{"formula": "H/Si(001)-(2×1) surface", "case": "reaction GeCl2(g) + H* → GeHCl2* (insertion in a surface bond) at a surface Ge atom next to Ge, 2.36 nm² cell", "xc": "r2SCAN+rVV10", "length of the new Ge-Ge bond in the product [Å]": 2.41, "d_Ge–H (newly formed bond, final state) [Å]": 1.53}
{"formula": "otherwise Cl-covered Ge(001)-2×1", "case": "reaction Ge2H6(g) → GeH3* + GeH3* (dissociative adsorption) at the two atoms of one dimer (bare Ge and bare Ge), 2.56 nm² cell", "xc": "r2SCAN+rVV10", "minimum length of the two newly formed Ge-Ge bonds in the product state [Å]": 2.44, "product Ge-Ge bond distance (longer of the two bonds formed) [Å]": 2.44}
{"formula": "clean Ge(001)-(2×1)", "case": "reaction GeH4(g) → GeH3* + H* (dissociative adsorption; GeH3 goes to the Ge atom and H to the Ga atom) at the two atoms of one dimer (bare Ge and bare Ga), 2.56 nm² cell", "xc": "r2SCAN+rVV10", "Ge-Ge bond length of the newly formed bond in the product [Å]": 2.42, "d_H-Ga (new bond, final state) [Å]": 1.55}
{"formula": "Ge0.875Sn0.125 (001) 2x1, clean, fully strained to Ge, in-plane strain −1.9%", "case": "reaction GeH4(g) → GeH3* + H* (dissociative adsorption) at the two atoms of one dimer (bare Ge and bare Ge), 2.56 nm² cell", "xc": "r2SCAN+rVV10", "remark": "one random arrangement of the alloy", "Ge-Ge bond length of the newly formed bond in the product [Å]": 2.42, "d_H-Ge (new bond, final state) [Å]": 1.54}